Simulation summary

compound, system, theory, "q_Bader(adsorbate), summed over its original atoms [e]", change in work function on adsorption (ΔΦ) [eV]
HBr on clean Cu(110), "coverage 0.93 per nm², reacted: split into Br (on Cu) and H (on Cu), 1 Br-H bond opened", r2SCAN+rVV10, -0.79, 0.29